{"formula": "Ge5S2Se2Te(11-20) surface", "sg": "#160", "case": "3.9 Å thick layer", "xc": "HSE06", "theoretical minimum direct band gap [eV]": 1.578}
{"formula": "Mg2SeTe", "sg": "#166", "xc": "r²SCAN", "theoretical minimum direct band gap [eV]": 1.962}